Simulation summary

CaPd<sub>2</sub>P<sub>2</sub> [I4/mmm] by r2SCAN+SOC (remark: not checked against measurements) => a-axis Drude plasma energy squared 19.6 eV², square of the intraband plasma energy along the c axis 37.5 eV²